Calculated properties

ZrSiC2 in R3m, Ga substituting for Si, 1 in 7 / DFT-r2SCAN / substitution energy E_sub: 1.5 eV
PdPtSi2 in Pmc2_1, No. 26, bismuth-on-silicon substitution (next to 4 Pd, 2 Pt and 2 Si), 1 in 16 / DFT (LDA) / substitution energy E_sub: 2.2 eV
Cs2Mg2Br3I3 in P-6m2, Ag substituting for Mg, 1 in 6 / DFT-PBEsol / substitution energy E_sub: 3.6 eV
Ru4AsP in P4mm, No. 99, tin-on-arsenic substitution, 1 in 4 / DFT-r2SCAN / substitution energy E_sub: 1.1 eV
CaMg2 in P63/mmc, Zr substituting for Ca, 1 in 12 / PET-MAD-S 1.6 (machine-learned potential) / substitution energy E_sub: 1.2 eV
rock-salt AgBr in Fm-3m, Se substituting for Br, 1 in 16 / optB88-vdW (remark: doubtful: it includes the strain energy of another functional's geometry) / substitution energy E_sub: 1.6 eV
indium monotelluride in P6_3/mmc, No. 194, lead-on-indium substitution, under -1.2% of biaxial strain in the (0001) plane, 1 in 16 / vdW-DF-cx (remark: doubtful: it includes the strain energy of another functional's geometry) / substitution energy E_sub: 0.9 eV
Co4NbTi in F-43m, No. 216, nickel-on-cobalt substitution, 1 in 16 / r2SCAN+rVV10 (remark: doubtful: it includes the strain energy of another functional's geometry) / substitution energy E_sub: 0.0 eV
SnSi5C6 in Cm, Al substituting for Si (site 3 of 5), 1 in 10 / AM05 (remark: doubtful: it includes the strain energy of another functional's geometry) / substitution energy E_sub: 1.5 eV
TiMo3N4 in P-6m2, Sb substituting for Mo (site 2 of 2), 1 in 12 / DFT-PBE (remark: doubtful: it includes the strain energy of another functional's geometry) / substitution energy E_sub: 4.6 eV
CdY2S4 in I4_1/amd, No. 141, bismuth-on-cadmium substitution, 1 in 4 / DFT-r2SCAN / substitution energy E_sub: 2.3 eV
zinc telluride in F-43m, No. 216, antimony-on-tellurium substitution, 1 in 16 / AM05 (remark: doubtful: it includes the strain energy of another functional's geometry) / substitution energy E_sub: 1.5 eV
WHfS2Te2 in P-6m2, Cl substituting for Te, 1 in 8 / PBE+D3(BJ) / substitution energy E_sub: -1.8 eV
Li2TaNbO6 in R3, Mo substituting for Nb, 1 in 4 / DFT-PBE / substitution energy E_sub: 3.3 eV
La2Sb in I4/mmm, No. 139, lead-on-antimony substitution, 1 in 10 / DFT-PBEsol / substitution energy E_sub: 1.3 eV
SnGe3Se8 in P-4, No. 81, indium-on-germanium substitution (site 1 of 2), 1 in 6 / PW91 (remark: doubtful: it includes the strain energy of another functional's geometry) / substitution energy E_sub: 0.4 eV
ZrOS in P213, Sb substituting for S, 1 in 8 / DFT-PBEsol / substitution energy E_sub: 4.1 eV
NbSiAs in P4/nmm, No. 129, bismuth-on-arsenic substitution, 1 in 8 / SCAN (remark: doubtful: it includes the strain energy of another functional's geometry) / substitution energy E_sub: 1.7 eV
BiSbSe2Te in R3m, I substituting for Te, 1 in 7 / r2SCAN+D4 (remark: doubtful: it includes the strain energy of another functional's geometry) / substitution energy E_sub: 0.2 eV
SiGe in P1, No. 1, manganese-on-silicon substitution (site 5 of 5), 1 in 15 / DFT-PBEsol (remark: doubtful: the k-mesh, or the interpolation on it, may be too coarse) / substitution energy E_sub: 2.1 eV
4H-silicon carbide, phosphorus-on-carbon substitution (site 1 of 2), 1 in 16 / PBE+D3(BJ) (remark: doubtful: it includes the strain energy of another functional's geometry) / substitution energy E_sub: 2.7 eV
Ba2IrO4 in I4/mmm, P substituting for O (next to 1 Ir), 1 in 20 / DFT-r2SCAN / substitution energy E_sub: 4.9 eV
Pt2KSe3 in R-3m, No. 166, gold-on-platinum substitution (6-fold site), 1 in 8 / DFT-PBE (remark: doubtful) / substitution energy E_sub: 1.5 eV
marcasite ruthenium diphosphide, manganese-on-ruthenium substitution, 1 in 8 / DFT-PBEsol (remark: doubtful: it includes the strain energy of another functional's geometry) / substitution energy E_sub: 0.6 eV
In3As2Sb in P1, No. 1, cadmium-on-indium substitution (site 6 of 6), 1 in 12 / PBEsol+D3 (remark: doubtful: it includes the strain energy of another functional's geometry) / substitution energy E_sub: 0.6 eV
MgCdS2 in R-3m, In substituting for Cd, 1 in 7 / DFT-r2SCAN / substitution energy E_sub: 0.8 eV
Ti5S8 in C2/m, Cl substituting for S (site 2 of 3), 1 in 16 / PET-OMat-S (machine-learned potential) / substitution energy E_sub: -0.1 eV
CoAgAl2 in P4/mmm, Zn substituting for Al, 1 in 16 / PET-OMat-S (machine-learned potential) / substitution energy E_sub: 0.4 eV
Hf2TiS3Se3 in P3m1, I substituting for Se (site 1 of 3), 1 in 12 / DFT-PBEsol (remark: doubtful: it includes the strain energy of another functional's geometry) / substitution energy E_sub: -0.2 eV
kesterite-type CZTSe, indium-on-tin substitution, 1 in 4 / DFT-PBEsol / substitution energy E_sub: -0.3 eV
GaIn2Sb3 in Cm, No. 8, tin-on-gallium substitution, 1 in 5 / DFT-PBE (remark: doubtful: it includes the strain energy of another functional's geometry) / substitution energy E_sub: 0.4 eV
NiCoSi4 in R-3m, No. 166, germanium-on-silicon substitution (4-fold site), 1 in 16 / PET-OMAD-S (machine-learned potential) / substitution energy E_sub: 0.6 eV